Computed values

According to r2SCAN, CaPtSi (space group P2_13, no. 198) has a Vzz(Ca) of 0.74 ×10²¹ V/m², a quadrupole asymmetry parameter for calcium of 0.00, a Ca quadrupolar coupling magnitude of 0.734 MHz, a highest pure quadrupole resonance frequency of calcium of 0.157 MHz, a Vzz(Si) of 4.25 ×10²¹ V/m² and a quadrupole asymmetry parameter for silicon of 0.00.